First-principles data

Within G₀W₀@r²SCAN, before the exciton, KLaMgMoO6 (P21/m) is found to have a calculated QP gap E_g (G₀W₀, no e–h interaction) of 4.03 eV. CsNa2Pb2Cl7 (P4/mmm) was studied in G₀W₀@r²SCAN, before the exciton, where its calculated QP gap E_g (G₀W₀, no e–h interaction) equals 3.96 eV. LuB₃O₆ (Pca2₁) was studied in G₀W₀@r²SCAN, before the exciton, where its calculated QP gap E_g (G₀W₀, no e–h interaction) equals 8.88 eV. wurtzite zinc monosulfide (P6₃mc) was studied in G₀W₀@r²SCAN, before the exciton, where its calculated QP gap E_g (G₀W₀, no e–h interaction) equals 3.75 eV. Within G₀W₀@r²SCAN, before the exciton, aluminium orthoborate (P2₁/c) is found to have a calculated QP gap E_g (G₀W₀, no e–h interaction) of 9.88 eV. Th₂SrO₂N₂ (R3̄m) was studied in G₀W₀@r²SCAN, before the exciton, where its calculated QP gap E_g (G₀W₀, no e–h interaction) equals 3.15 eV. Within G₀W₀@r²SCAN, before the exciton, ScHCl2 (P63/mmc) is found to have a calculated QP gap E_g (G₀W₀, no e–h interaction) of 5.06 eV. BaSi6ON8 (Imm2) was studied in G₀W₀@r²SCAN, before the exciton, where its calculated QP gap E_g (G₀W₀, no e–h interaction) equals 6.43 eV. AuLi₃C₄ (C2/m) was studied in G₀W₀@r²SCAN, before the exciton, where its calculated QP gap E_g (G₀W₀, no e–h interaction) equals 4.35 eV. Cs2HBr (R-3m) was studied in G₀W₀@r²SCAN, before the exciton, where its calculated QP gap E_g (G₀W₀, no e–h interaction) equals 5.51 eV. Within G₀W₀@r²SCAN, before the exciton, BaMgAsH (P31m) is found to have a calculated QP gap E_g (G₀W₀, no e–h interaction) of 2.59 eV. Within G₀W₀@r²SCAN, before the exciton, InTaCl6 (C2/c) is found to have a calculated QP gap E_g (G₀W₀, no e–h interaction) of 4.04 eV. Ti₂N₂BrCl (Pc) was studied in G₀W₀@r²SCAN, before the exciton, where its calculated QP gap E_g (G₀W₀, no e–h interaction) equals 3.76 eV. Within G₀W₀@r²SCAN, before the exciton, TaAcBa₂O₆ (C2/m) is found to have a calculated QP gap E_g (G₀W₀, no e–h interaction) of 5.48 eV. Cs₂N₃Br (P4/mbm) was studied in G₀W₀@r²SCAN, before the exciton, where its calculated QP gap E_g (G₀W₀, no e–h interaction) equals 6.88 eV. Within G₀W₀@r²SCAN, before the exciton, VAg₃S₄ (P4̄3m) is found to have a calculated QP gap E_g (G₀W₀, no e–h interaction) of 1.81 eV. two-layer pseudowollastonite (monocalcium silicate) (C2/c) was studied in G₀W₀@r²SCAN, before the exciton, where its calculated QP gap E_g (G₀W₀, no e–h interaction) equals 7.94 eV. Fr₂GeH₆ (Fm3̄m) was studied in G₀W₀@r²SCAN, before the exciton, where its calculated QP gap E_g (G₀W₀, no e–h interaction) equals 3.48 eV. Within G₀W₀@r²SCAN, before the exciton, antifluorite sodium monosulfide (Fm3̄m) is found to have a calculated QP gap E_g (G₀W₀, no e–h interaction) of 4.78 eV. ScSO₄Br (C2/c) was studied in G₀W₀@r²SCAN, before the exciton, where its calculated QP gap E_g (G₀W₀, no e–h interaction) equals 6.72 eV. TiZrLi₄O₆ (P2/c) was studied in G₀W₀@r²SCAN, before the exciton, where its calculated QP gap E_g (G₀W₀, no e–h interaction) equals 5.00 eV. praseodymium orthoborate (Pnma) was studied in G₀W₀@r²SCAN, before the exciton (remark: 4f levels left out), where its calculated QP gap E_g (G₀W₀, no e–h interaction) equals 7.55 eV. AlAcF₆ (R3̄) was studied in G₀W₀@r²SCAN, before the exciton, where its calculated QP gap E_g (G₀W₀, no e–h interaction) equals 12.44 eV. α-strontium carbodiimide was studied in G₀W₀@r²SCAN, before the exciton, where its calculated QP gap E_g (G₀W₀, no e–h interaction) equals 5.95 eV.